DFT results

With GGA-PBEsol, we obtain for tetragonal SnGeAs2 [No. 122] an atomic volume of 24.0 Å3/atom. Calculations on GePb3C6 [R3m] with LDA yield an atomic volume of 13.6 Å3/atom.